## Hf<sub>3</sub>NiN in Cmcm
the Boltzmann equation for a metal (on r2SCAN's electron-phonon coupling, with PBEsol's spin-orbit correction) results
electron MFP at 300 K (r²SCAN, incl. SOC correction if any): 5.9 nm
resistivity due to phonon scattering at 300 K, calculated with the r2SCAN functional and any correction for spin-orbit interaction: 34.75 μΩ·cm
r2SCAN square-wire resistivity ρ (w = 8 nm, T = 300 K, any SOC correction included): 38.0 μΩ·cm
τ<sub>Drude</sub> (300 K, r2SCAN, SOC-corrected where applicable): 13.8 fs
ρ<sub>max</sub>/ρ<sub>min</sub> over directions (r2SCAN, SOC-corrected where applicable): 1.65
phonon-limited resistivity at 300 K along the most conductive direction (r2SCAN, with any spin-orbit correction): 25.88 μΩ·cm

## cubic BaVO<sub>3</sub>
DFT-r2SCAN results
bulk modulus K: 187 GPa

## Sr<sub>2</sub>V<sub>3</sub>O<sub>9</sub> in Cc
r2SCAN+U with the gap of HSE06, with independent particles results
k (film, λ = 365 nm): 0.01
thin-film refractive index (n) at λ = 365 nm: 2.20

## Ti4CO in I41md
DFT-r2SCAN results
E<sub>p</sub>,mid/E<sub>p</sub>,max of the three principal plasma energies: 0.67
solar absorption efficiency of a flat surface: 47 %
visible light transmission (VLT) at 200 nm film thickness: 0.00 %
LSPR quality factor −ε′/ε″ (λ = 555 nm): 0.00
reflectance at 555 nm: 50 %
difference in reflectivity between polarization directions at a wavelength of 555 nm: 9 points

## Ba2Ag3InSn4 in P-4m2, (100) surface
DFT-r2SCAN results
E<sub>surf</sub>: 0.64 J m⁻²

## Zr<sub>4</sub>GeTe<sub>5</sub> in R-3m
r2SCAN+rVV10 results
atomic volume: 27.2 Å^3/atom

## calcium pyroniobate in P-1
DFT-HSE06 results
calculated direct band gap: 5.60 eV

## Ga<sub>2</sub>AlTe<sub>3</sub> in C2/m
DFT-HSE06 results
heat of formation: -0.49 eV/atom